Computed values

According to B2GP-PLYP-D3(BJ)//ωB97X-D3(BJ), the gas-phase dissociative electron attachment e⁻ + triaz → (CH3)2CHNNN⁻ + iPr (parent molecule: the neutral radical of the 1,3-diisopropyltriazenido ligand) (remark: not checked against measurements) has a thermochemical onset at 0 K of 0.42 eV. At the PBE0-D3(BJ)/SMD//B3LYP-D4 level, the aqueous cleavage of the Si-O bond of SiF3-OB(OH)3⁻ (a cluster model of borosilicate glass) by HF with H3O⁺ (with 3 extra water molecules treated explicitly, 1 mol L⁻¹ preassembled etchant, via an associative pathway) (remark: this method missed its lab check; the change with temperature is unreliable) shows a log10(k_Eyring/s⁻¹) per bond at 80 °C with 1 mol/L pre-associated etchant of 8.0.